Simulation summary

With LAK on r2SCAN geometries, we obtain for an O atom (bonded to 2 Ga and 1 Zn; 4.00 Å from the defect) at interstitial H (charge -1; as H on metal; nearest metals Zn at 1.6 Å, Ga at 1.9 Å, Ga at 2.7 Å, Zn at 2.7 Å and Zn at 3.6 Å) in amorphous In-Ga-Zn-O (In:Ga:Zn = 1:3:2) (remark: such values missed their lab check; a learned potential made the glass; usually not the lowest form at this charge) a ¹⁷O QCC (C_Q) of 5.55 MHz.